Simulation summary

r2SCAN run on amorphous InGaZnO4, Ga atom (bonded to 6 O; 3.46 Å from the defect) at interstitial H (charge -1; as H on metal; nearest metals Zn at 1.6 Å, Zn at 1.7 Å, In at 3.2 Å, In at 3.2 Å and Ga at 3.3 Å) (remark: such values missed their lab check; a learned potential made the glass; usually not the lowest form at this charge) finished: quadrupole coupling C_Q of ⁷¹Ga = 8.8 MHz, field-gradient asymmetry η = 0.61
r2SCAN run on amorphous In-Ga-O with In:Ga = 1:1, Ga atom (bonded to 4 O; 2.75 Å from the defect) at an O vacancy holding one H (charge -1; as H on metal; the missing O was bonded to 3 In and 1 Ga; nearest metals In at 2.0 Å, Ga at 2.1 Å, In at 2.2 Å, In at 2.4 Å and Ga at 3.2 Å) (remark: such values missed their lab check; a learned potential made the glass; it may ionize in a larger cell; metals trap two of the electrons, and in HSE06 such forms are almost never as stable as charge +1) finished: quadrupole coupling C_Q of ⁷¹Ga = 8.1 MHz, field-gradient asymmetry η = 0.44
LAK on r2SCAN geometries run on amorphous In-Ga-O with In:Ga = 1:2, Ga atom (bonded to 4 O; 3.37 Å from the defect) at an O vacancy (charge +2; the missing O was bonded to 2 In and 1 Ga; nearest metals Ga at 2.1 Å, In at 2.4 Å, In at 2.7 Å, Ga at 3.0 Å and Ga at 3.4 Å) (remark: such values missed their lab check; a learned potential made the glass; the sign means little, as η is near 1) finished: quadrupole coupling C_Q of ⁷¹Ga = -11.7 MHz
r2SCAN with semicore states run on amorphous Ga-Zn-O with Ga:Zn = 5:1, Ga atom (bonded to 5 O at 1.87 to 2.00 Å), defect-free, quenched sample 1 (remark: such values missed their lab check; a learned potential made the glass) finished: quadrupole coupling C_Q of ⁷¹Ga = 11.8 MHz
r2SCAN run on amorphous In-Ga-O with In:Ga = 2:1, Ga atom (with a share of the trapped electrons; neighbours O at 1.86, 1.91 and 1.96 Å; nearest metal In at 3.05 Å; 1.78 Å from the defect) at an O vacancy (charge 0; the missing O was bonded to 1 In and 2 Ga; nearest metals In at 1.7 Å, Ga at 1.8 Å, Ga at 2.5 Å, Ga at 3.3 Å and In at 3.4 Å) (remark: such values missed their lab check; a learned potential made the glass; includes a lasting rearrangement of the glass) finished: quadrupole coupling C_Q of ⁷¹Ga = -12.8 MHz, field-gradient asymmetry η = 0.59
LAK on r2SCAN geometries run on amorphous In-Ga-Zn oxide (In:Ga:Zn = 3:1:2), Ga atom (bonded to 4 O; 3.51 Å from the defect) at an O vacancy holding one H (charge +1; as H on metal; the missing O was bonded to 1 In and 3 Zn; nearest metals Zn at 2.0 Å, In at 2.1 Å, Zn at 2.4 Å, Zn at 2.5 Å and Zn at 3.4 Å) (remark: such values missed their lab check; a learned potential made the glass) finished: quadrupole coupling C_Q of ⁷¹Ga = 13.8 MHz
HSE06 on r2SCAN geometries run on a-In–Ga–Zn–O with cation ratio In:Ga:Zn = 3:1:1, Ga atom (bonded to 4 O; 3.09 Å from the defect) at an O vacancy (charge +2; the missing O was bonded to 2 In and 2 Zn; nearest metals Zn at 2.2 Å, Zn at 2.7 Å, In at 2.9 Å, Ga at 3.1 Å and Ga at 3.1 Å) (remark: such values missed their lab check; a learned potential made the glass) finished: quadrupole coupling C_Q of ⁷¹Ga = 7.9 MHz
r2SCAN run on a-In–Ga–Zn–O with cation ratio In:Ga:Zn = 2:2:1, Ga atom (bonded to 4 O at 1.81 to 1.96 Å), defect-free, quenched sample 2 (remark: such values missed their lab check; a learned potential made the glass) finished: quadrupole coupling C_Q of ⁷¹Ga = 22.6 MHz, field-gradient asymmetry η = 0.84
r2SCAN run on a-In–Ga–Zn–O with cation ratio In:Ga:Zn = 1:3:6, Ga atom (bonded to 4 O at 1.79 to 1.93 Å), defect-free, quenched sample 1 (remark: such values missed their lab check; a learned potential made the glass) finished: quadrupole coupling C_Q of ⁷¹Ga = 21.5 MHz, field-gradient asymmetry η = 0.61
HSE06 on r2SCAN geometries run on a-In–Ga–Zn–O with cation ratio In:Ga:Zn = 1:4:1, Ga atom (bonded to 5 O; 3.29 Å from the defect) at interstitial H (charge -1; as a hydroxyl; nearest metals Ga at 2.4 Å, Ga at 2.5 Å, Ga at 2.9 Å, In at 3.1 Å and Ga at 3.3 Å) (remark: such values missed their lab check; a learned potential made the glass; metals trap two of the electrons, and in HSE06 such forms are almost never as stable as charge +1) finished: quadrupole coupling C_Q of ⁷¹Ga = 16.3 MHz
r2SCAN run on amorphous In-Ga-O with In:Ga = 3:1, Ga atom (bonded to 4 O; 3.79 Å from the defect) at an O vacancy holding one H (charge -1; as H on metal; the missing O was bonded to 3 In and 1 Ga; nearest metals Ga at 1.6 Å, In at 2.3 Å, In at 2.6 Å, In at 3.0 Å and In at 3.6 Å) (remark: such values missed their lab check; a learned potential made the glass; it may ionize in a larger cell; metals trap two of the electrons, and in HSE06 such forms are almost never as stable as charge +1) finished: quadrupole coupling C_Q of ⁷¹Ga = -10.1 MHz, field-gradient asymmetry η = 0.72
LAK on r2SCAN geometries run on amorphous In-Ga-Zn oxide (In:Ga:Zn = 1:2:1), Ga atom (bonded to 4 O; 3.48 Å from the defect) at interstitial H (charge -1; as H on metal; nearest metals Zn at 1.5 Å, Ga at 2.1 Å, In at 3.3 Å, Zn at 3.4 Å and Ga at 3.5 Å) (remark: such values missed their lab check; a learned potential made the glass; usually not the lowest form at this charge; includes a lasting rearrangement of the glass) finished: quadrupole coupling C_Q of ⁷¹Ga = 26.7 MHz